First-principles data

Formula, Case, Theory, Remark, log10 of the ratio of the uptake rate on W(110) to that on Si2N2O at 150 °C, log10 of the ratio of the uptake rate on W(110) to that on Si2N2O at 250 °C, log10 of the ratio of the uptake rate on W(110) to that on Si2N2O at 350 °C
"bare W(110) versus amorphous Si2N2O with 1.7 NH2, 3.4 OH and 3.4 NH per nm²", "initial uptake of tetrakis(dimethylamido)hafnium after the inhibitor aniline (100 Pa; a full layer wherever it stays), partial pressure of the precursor: 10 Pa", transition-state theory on rev-vdW-DF2//r2SCAN+rVV10 (no better than guessing on published processes), "this method missed its lab check on sticking probabilities; first steps on ideal surfaces, not a film's selectivity; one patch of a glass that a learned potential made; the slab has a lower form; this approach missed its lab check on selectivity; uptake on W(110) is rough", -3.8, -2.6, -1.8